When As4BrKO6 (P6/mmm) is calculated with r2SCAN, the calculated smallest direct gap is 3.568 eV.

When titanium disulphide (P-3m1) is calculated with PBE+D3(BJ), the elastic constant C13 is 12.29 GPa, the elastic constant C33 is 58.01 GPa, the elastic constant C44 is 21.09 GPa and the Poisson's ratio (Hill average) is 0.193.

We ran TPSS on C4Nb3Ta (Cmmm) and found that its density of states within about 0.2 eV of the Fermi level is 0.343 states/eV per atom.

We ran PBEsol on BiLi3Se3 (R3c) and found that its static permittivity is 14.

We ran PBE+U on GdP12Re4 (Im-3) and found that its net moment is 0.4 μB per atom.

When GeNi4Si3 (Pm) (ε_[010] = -1%, uniaxial) is calculated with PBE+rVV10L, the calculated band gap is 0.0 eV.

We ran PBEsol on CaHf2O6Sr (P4/mmm) and found that its energy of formation is -3.4 eV per atom.

When Co3GeRuSi3 (R3) is calculated with PBEsol, the net moment is 0.1 μB per atom.

When Cd3Se4Zn (P3m1) (applied [11-20]–[1-100] shear of +4.5%) is calculated with PBE, the calculated smallest direct gap is 0.469 eV.

We ran SCAN on NaCl-type potassium iodide (P = 8 GPa) and found that its calculated smallest direct gap is 5.212 eV. In the lab, KI (Fm-3m) at ambient pressure shows a band gap of 6.17 eV.

When AgCu3O2 (R-3m) is calculated with PBEsol, the hole mass (harmonic mean over directions) is 0.482 m_e, the shear modulus (Hill average) is 10.62 GPa, the Young's modulus (Hill average) is 30.64 GPa, the elastic constant C11 is 108.4 GPa and the elastic constant C12 is 69.39 GPa.

When Al2BiLaO6 (P4/nbm) is calculated with HSE06@PBE, the calculated band gap is 4.3 eV.